First-principles data

At the PBEsol level, cubic ReRuTa₂ in Fm3̄m, no. 225 shows a lowest optical-branch frequency at the BZ center (negative for an imaginary mode) of 154.8 cm^-1.